Mg5S4Se (R3m)
functional: MACE-MPA-0 (machine-learned potential)
remark: without LO-TO splitting
highest optical phonon frequency at Γ: 400 cm^-1

Cs4HfGeCl12 (R-3m, rhombohedral)
functional: DFT (PBEsol)
theoretical density: 3.700 g/cm^3
average nearest-neighbor distance: 2.654 Å
a: 7.270 Å
lattice parameter c: 35.54 Å
mean bond length between the Ge site and its 6 nearest neighbours: 2.312 Å

VCo3GeSi3 (R3, rhombohedral)
functional: DFT (PBE)
formation energy: -0.4 eV atom⁻¹

In2PAs (P-4m2, tetragonal)
functional: PET-OMat-S (machine-learned potential)
ΔE (vs. Cm phase): 1.72 meV per atom

MgGeO3 (P4mm)
functional: vdW-DF
electron effective mass: 0.24 mₑ

Sc2CN (P4/mmm)
functional: DFT (PBE)
volume: 12 Å³ per atom

AuTlTe2 (I-4m2, tetragonal), -0.75% biaxial strain in the (001) plane
functional: DFT (PBEsol)
a: 3.724 Å
lattice parameter c: 16.36 Å
theoretical density: 9.608 g/cm^3
average nearest-neighbor distance: 2.862 Å
shortest center-to-vertex distance in the Au coordination polyhedron: 2.679 Å
distance from gold to the furthest atom in its first coordination sphere: 2.679 Å

YbYH2O4 (Pm, monoclinic), on the lattice of LaYH2O4
functional: DFT (PBEsol)
electron effective mass: 0.41 mₑ

Hf2CoPd2Si4 (Imm2, orthorhombic)
functional: DFT (PBEsol)
volume: 16 Å³ per atom

InAlPAs (R3m), -0.5% biaxial strain in the (0001) plane
functional: AM05
calculated lowest direct bandgap: 0.756 eV

La2ScAlO6 (P4/mmm, tetragonal), at 4.5 GPa
functional: DFT (PBE)
directionally averaged hole effective mass (harmonic mean): 0.765 mₑ

Sn2PtSe6 (P-3m1), at 1.5 GPa
functional: PBE+D3(BJ)
volume: 23 Å³ per atom